Simulation summary

When Mg$_{2}$VI$_{6}$ (magnesium vanadium iodide) (space group No. 162) is calculated with r2SCAN+D3(BJ)-ATM (remark: doubtful), the hole conductivity effective mass (directional harmonic mean) is 2.323 m_e. When K$_{3}$Y$_{2}$LuTe$_{6}$ (potassium yttrium lutetium telluride) (space group No. 12) is calculated with HSE06 hybrid DFT, the polycrystalline longitudinal elastic wave velocity v$_{l}$ is 3.349 km s⁻¹, the v$_{t}$ (polycrystal) is 1.958 km s⁻¹ and the Debye temperature from elastic constants is 197.0 K. We ran r2SCAN meta-GGA on Mn$_{3}$Co$_{4}$Pb intermetallic (space group No. 139) and found that its frequency of the lowest Γ-point optical mode (negative values denote imaginary frequencies) is 126.6 cm⁻¹. We ran GGA-PBEsol on InAl5P6 (space group C222) and found that its volume is 21 Å^3/atom. When MgSc$_{2}$Cu intermetallic (space group No. 123) is calculated with MACE-MPA-0 (machine-learned potential), the elastic constant C$_{44}$ is 48.63 GPa, the Hill-averaged Poisson ratio is 0.273, the polycrystalline longitudinal elastic wave velocity v$_{l}$ is 5.134 km s⁻¹, the v$_{t}$ (polycrystal) is 2.870 km s⁻¹ and the Debye temperature from elastic constants is 348.0 K. When BeZnI4 (space group I222) is calculated with HSE06+BSE, the binding energy of the lowest zero-momentum exciton is 1.006 eV, the first bright exciton energy E$_{X}$ is 3.560 eV and the 589 nm refractive index with excitonic contributions included is 2.163. We ran rVV10 on TiNbSe$_{4}$ (titanium niobium selenide) (space group No. 10) (under biaxial strain of -2% in the (001) plane) (remark: without LO-TO splitting) and found that its highest phonon wavenumber at q = 0 (without LO–TO splitting) is 299 cm⁻¹. When Y$_{2}$LuAlO (yttrium lutetium aluminum oxide) (space group No. 123) (at a pressure of 15 GPa) is calculated with PBEsol+SOC, the calculated band gap E$_{g}$ is 0.0 eV.